compound & case & functional & remark & quadrupole coupling C_Q of ⁶⁷Zn [MHz] \\
\hline
low-density non-crystalline InGaZnO$_{4}$ (mass density 5.24 g/cm³) & Zn atom (bonded to 4 O; 3.80 Å from the defect) at interstitial H (charge -1; as a hydroxyl; nearest metals Ga at 2.5 Å, Ga at 2.7 Å, In at 2.7 Å, Ga at 3.3 Å and Zn at 3.3 Å) & LAK on r²SCAN geometries & such values missed their lab check; a learned potential made the glass; metals trap two of the electrons, and in HSE06 such forms are almost never as stable as charge +1; includes a lasting rearrangement of the glass & 40.7 \\